According to SOGGA, a neutral Mo<sub>Ta</sub> center (next to 3 Co, 4 Mo and 1 Ru) in Ta<sub>4</sub>Mo<sub>2</sub>RuCo intermetallic (space group R-3m) (pure-element reservoirs, 32-atom supercell) (remark: doubtful: it includes the strain energy of another functional's geometry) has an E<sub>form</sub> of 0.8 eV. According to HSE06, a neutral N<sub>i</sub> center in Ag<sub>7</sub>Cu intermetallic (space group Fm-3m) (pure-element reservoirs, 32-atom supercell) (remark: doubtful: it includes the strain energy of another functional's geometry) has an E<sub>form</sub> of 3.7 eV.